rhombohedral Tc4PH3 in R3m, rhombohedral / r²SCAN / crystallographic density D_x 9.45 g/cm3 / decomposition energy ΔE_d (compound minus competing phases) 69 meV atom⁻¹ / atomisation energy per atom 4.58 eV per atom / electronic density of states at the Fermi level N(E_F) 0.41 per eV per atom
rhombohedral indium sulphide in R3m, rhombohedral / rev-vdW-DF2 / crystallographic density D_x 4.43 g/cm3 [experiment: In2S3 (I41/amd): density = 4.63 g/cm³]
monoclinic rubidium telluride RbTe9 in C2, monoclinic, ISPIN = 1 / r2SCAN+rVV10 / crystallographic density D_x 5.24 g/cm3 / atomisation energy per atom 2.44 eV per atom / electronic density of states at the Fermi level N(E_F) 0.23 per eV per atom
monoclinic Bi2Ba2O2Se3 in C2/m, monoclinic / r²SCAN / crystallographic density D_x 6.58 g/cm3 / decomposition energy ΔE_d (compound minus competing phases) -63 meV atom⁻¹ / atomisation energy per atom 4.14 eV per atom
SrMg3Si in P4/nmm / r²SCAN / crystallographic density D_x 2.53 g/cm3 / decomposition energy ΔE_d (compound minus competing phases) 51 meV atom⁻¹ / atomisation energy per atom 2.55 eV per atom / electronic density of states at the Fermi level N(E_F) 0.33 per eV per atom
rhombohedral cesium yttrium zinc telluride CsY3Zn4Te2 in R3m, rhombohedral / r²SCAN / crystallographic density D_x 5.48 g/cm3 / atomisation energy per atom 3.25 eV per atom / electronic density of states at the Fermi level N(E_F) 0.358 per eV per atom
trigonal thallium bismuth tin selenide Tl3BiSnSe4 in P3m1, trigonal / r²SCAN / crystallographic density D_x 7.61 g/cm3 / decomposition energy ΔE_d (compound minus competing phases) 31 meV atom⁻¹ / atomisation energy per atom 2.88 eV per atom / electronic density of states at the Fermi level N(E_F) 0.01 per eV per atom
Ra3Ba2Ge3 in I4cm / r²SCAN / crystallographic density D_x 6.05 g/cm3 / decomposition energy ΔE_d (compound minus competing phases) 29 meV atom⁻¹ / atomisation energy per atom 3.05 eV per atom / electronic density of states at the Fermi level N(E_F) 0.40 per eV per atom
orthorhombic titanium niobium sulfide Ti2Nb7S in Amm2, orthorhombic / r²SCAN / crystallographic density D_x 7.44 g/cm3 / decomposition energy ΔE_d (compound minus competing phases) 63 meV atom⁻¹ / atomisation energy per atom 6.03 eV per atom / electronic density of states at the Fermi level N(E_F) 1.13 per eV per atom
orthorhombic rubidium tin phosphide Rb2SnP2 in Ibam, orthorhombic / r²SCAN / crystallographic density D_x 3.41 g/cm3 / decomposition energy ΔE_d (compound minus competing phases) 8 meV atom⁻¹ / atomisation energy per atom 2.79 eV per atom
Cs2LiAlSb2 in Ibam / r2SCAN+rVV10 / crystallographic density D_x 4.41 g/cm3 / atomisation energy per atom 2.76 eV per atom
tetragonal Nb2Sn3CdBa6O18 in I4mm, tetragonal / r²SCAN / crystallographic density D_x 6.82 g/cm3 / decomposition energy ΔE_d (compound minus competing phases) 17 meV atom⁻¹ / atomisation energy per atom 5.61 eV per atom
monoclinic Tl2Na2P2S6 in C2/m, monoclinic / r2SCAN+rVV10 / crystallographic density D_x 3.90 g/cm3 / decomposition energy ΔE_d (compound minus competing phases) 7 meV atom⁻¹ / atomisation energy per atom 3.45 eV per atom
tetragonal cesium barium chloride Cs2BaCl4 in I-42d, tetragonal / r2SCAN+rVV10 / crystallographic density D_x 3.86 g/cm3 / atomisation energy per atom 3.90 eV per atom [experiment: Cs2BaCl4 (I-43d): density = 3.75 g/cm³ (Eu-doped)]
trigonal lithium copper thorium iodide LiCuThI6 in P3, trigonal / vdW-DF-cx / crystallographic density D_x 5.42 g/cm3
orthorhombic barium magnesium silicide BaMgSi in Pnma, orthorhombic / r2SCAN+rVV10 / crystallographic density D_x 3.83 g/cm3 / decomposition energy ΔE_d (compound minus competing phases) 49 meV atom⁻¹ / atomisation energy per atom 3.40 eV per atom [experiment: BaMgSi (anti-PbFCl type, P4/nmm): density = 3.76 g/cm³ (from cell volume, X-ray)]